First-principles data

Crystal, Space group, System, Theory, Result
Ni4Co2Fe3Mn3, P4mm, "Pt_Co defect (next to 4 Co, 4 Fe and 4 Mn), doped with 12.5% platinum", PBEsol, electronic density of states near the Fermi level (within about 0.4 eV) 1.200 states/eV per atom; spin polarisation of the electronic states near the Fermi level 10.35 %; total spin magnetic moment of the cell 48.05 μB; highest spin magnetic moment among all atomic sites 2.526 μB
SnCaTeO6 (11-20), P312, 5.3 Å thin film, r2SCAN, calculated band-gap energy 2.1 eV
L21 AlPd2Sc (110), -, 6.7 Å thin film, PBEsol, electronic density of states near the Fermi level (within about 0.2 eV) 0.657 states/eV per atom
SnNi6Se2 (100), I4mm, 7.3 Å thin film, r2SCAN, work function 4.6 eV
SnLaO, -, "slab model of the (100) surface, film thickness ~10 Å, plane indexed on the ordered lattice, Gd replacing the outermost La atoms", r2SCAN, spin polarisation of the electronic states near the Fermi level -0.88 %; highest spin magnetic moment among all atomic sites 6.891 μB
In4Rh3, R-3m, -, PBEsol, softest optical mode frequency at q = 0 (negative if unstable) 78.62 cm⁻¹
GaRhMg, P31m, "Sn_Mg defect, 1-in-9 replacement", PBEsol, electronic density of states near the Fermi level (within about 0.4 eV) 0.388 states/eV per atom
Pb5Ge3O11, P3, "Sb substituting for Pb (site 7 of 9), 1 in 15", r2SCAN+rVV10, substitution energy E_sub 1.9 eV